Simulation summary

Neutral Zn on the In site in InY2Zn2 in #127 (simulation box of 30 atoms) was studied in DFT (r2SCAN), where its mean density of states in a window of roughly ±0.4 eV centred on EF equals 0.697 states/eV per atom. A neutral vacant vanadium site (next to 2 S and 4 Se) in MoS3SeV in #25 (simulation box of 24 atoms) was studied in HSE06+D3(BJ), where its mean density of states in a window of roughly ±0.4 eV centred on EF equals 0.382 states/eV per atom.